When C on O's site next to Zr on Hf's site in HfO2 (Pca21) (charge +1, spin 1/2, on the O site with 4 Hf at a mean 2.18 Å, about C1 symmetry, nucleus: O with 2 Hf at 2.03 to 2.08 Å and 1 Zr at 2.24 Å, 2.56 Å from the atom with the most spin) is calculated with r2SCAN on HSE06 geometries (remark: the electron may be partly the host's own; in a test radical the isotropic part was over 25% off the all-electron value), the isotropic part of the ¹⁷O hyperfine tensor is -22.4 MHz and the electron–nuclear dipolar coupling constant T for ¹⁷O (A∥ = A_iso + 2T) is -6.65 MHz. When a freestanding [010]-oriented nanowire, 0.57 nm in diameter, of dinickel silicide (Pnma, #62) (Ni₆Si₃ per period, 9 atoms in total) is calculated with r2SCAN (remark: magnetic here, unlike the bulk, perhaps spuriously; functionals differ widely on its moments; another spin state competes), the Fermi-level DOS per atom is 0.494 states/(eV atom). When an ordered monolayer of the carboxylic acid C12H25NO2 (R-COOH → RCOO* + ½ H2, R = 11-aminoundecyl) on bare Ta(110) surface (coverage 5.21 molecules nm⁻², 2 per surface cell) is calculated with rev-vdW-DF2 (remark: not checked against measurements), the bare-substrate work function is 5.02 eV. We ran r2SCAN on HSE06 geometries on the Mg–S complex (Mg_{C}–S_{C}) in diamond (carbon) (charge -1, spin 1/2, about Cs symmetry, nucleus: C with 4 C at 1.47 to 1.57 Å, 2.89 Å from the atom with the most spin, mean of 2 alike) (remark: this charge is never the stable one; probably depends on the cell's size; in a test radical the isotropic part was over 25% off the all-electron value) and found that its ¹³C isotropic hyperfine parameter a_iso is 31.0 MHz and its ¹³C anisotropic hyperfine parameter b (A∥ = a + 2b) is 0.51 MHz. When a Zn atom (bonded to 3 O and 1 H; to 4 O without the defect; 1.75 Å from the defect) at an O vacancy with one H 3.2 Å away (charge -1; as H on metal; the missing O was bonded to 4 Zn; the metals nearest to the vacant site are Zn at 1.5 Å, Zn at 1.6 Å, Zn at 2.0 Å, Zn at 2.7 Å and Zn at 3.2 Å) in amorphous In-Zn-O with In:Zn = 1:3 is calculated with LAK on r2SCAN geometries (remark: such values missed their lab check; a learned potential made the glass; it may ionize in a larger cell; metals trap two of the electrons, and in HSE06 such forms are almost never as stable as charge +1), the nuclear quadrupole coupling constant C_Q of ⁶⁷Zn is 22.7 MHz. We ran transition-state theory on RPBE//r2SCAN+rVV10 on the etch step (*Ge)2GeI2 → the surface without it + GeI2(g) (GeI2 leaving; once the site has reacted with 1 HI) on Ge(111) whose top-layer Ge atoms each carry one H (1.25 nm^2 surface supercell) (remark: r2SCAN+rVV10 missed its lab check on barriers; the products lie above the transition state; the saddle may be that of another motion) and found that its log10 of the rate constant of the barrier-crossing step at 25 °C, with k in s⁻¹ is 2.7, its log10 of the rate constant of the barrier-crossing step at 250 °C, with k in s⁻¹ is 7.6 and its log10 of the rate constant of the barrier-crossing step at 600 °C, with k in s⁻¹ is 10.2. When the Cd–H complex (Cd_{Ga}–Hᵢ) in gallium phosphide (charge 0, atom: Cd with 1 H at 1.99 Å and 3 P at 2.44 Å, part of the defect) is calculated with r2SCAN ΔSCF (remark: such values missed their lab check, which had only other elements; one k-point can split like atoms by about 0.3 eV), the ΔEB(Cd 3d) relative to Cd_Ga (q = -1) is 0.95 eV, the initial-state contribution to the Cd 3d core-level shift relative to substitutional Cd on the Ga site in charge state -1 is 0.89 eV and the final-state contribution to the Cd 3d core-level shift relative to Cd on the Ga site in charge state -1 is 0.06 eV. We ran r2SCAN-D4//ωB97X-D3(BJ) on the exit-channel complex of the gas-phase RhCl(CO)₂ + BBr₃ → RhBr(CO)₂ + BBr₂Cl ligand exchange (spin multiplicity 1) (remark: not checked against measurements) and found that its enthalpy relative to the separated reactants at 298 K is -124.4 kJ mol⁻¹.